First-principles data

crystal; system; method; remark; C_Q(¹⁷O) [MHz]; EFG tensor asymmetry
amorphous InGaZnO4 of low density (4.75 g/cm³); O atom (bonded to 1 In, 1 Ga and 1 Zn at 1.82 to 2.13 Å) (the lower in coupling of 2 such), defect-free, quenched sample 2; DFT (r2SCAN); "such values missed their lab check; a learned potential made the glass"; 5.26; 0.50